Simulation summary

[DFT-PBEsol] SrInZn2Ga (Imm2): longitudinal wave speed cL in a polycrystal = 3.991 km s⁻¹, vt (polycrystal) = 2.290 km s⁻¹, elastic Debye temperature θD = 273.2 K
[DFT-PBEsol] Co2MoW (Cmmm): longitudinal wave speed cL in a polycrystal = 6.035 km s⁻¹, vt (polycrystal) = 3.225 km s⁻¹, elastic Debye temperature θD = 460.8 K
[HISS] Al3AsGaP2Sb (Pmm2): longitudinal wave speed cL in a polycrystal = 6.246 km s⁻¹, vt (polycrystal) = 3.608 km s⁻¹, elastic Debye temperature θD = 420.6 K
[DFT-PBEsol] Al3CN2Ti6 (Cm): longitudinal wave speed cL in a polycrystal = 8.575 km s⁻¹, vt (polycrystal) = 5.284 km s⁻¹, elastic Debye temperature θD = 736.0 K
[SevenNet-l3i5+D3(BJ) (machine-learned potential)] Rb2CaMgF6 (Fm-3m): longitudinal wave speed cL in a polycrystal = 5.324 km s⁻¹, vt (polycrystal) = 3.051 km s⁻¹, elastic Debye temperature θD = 404.0 K
[DFT-r2SCAN] InLuO7Si2 (C2): longitudinal wave speed cL in a polycrystal = 6.678 km s⁻¹, vt (polycrystal) = 3.448 km s⁻¹, elastic Debye temperature θD = 497.7 K
[PET-OMAD-S (machine-learned potential)] Al2PdPt (Fm-3m): longitudinal wave speed cL in a polycrystal = 4.701 km s⁻¹, vt (polycrystal) = 2.085 km s⁻¹, elastic Debye temperature θD = 289.5 K
[DFT-r2SCAN] Cd3SSe2TeZn (P1): longitudinal wave speed cL in a polycrystal = 3.784 km s⁻¹, vt (polycrystal) = 1.827 km s⁻¹, elastic Debye temperature θD = 202.0 K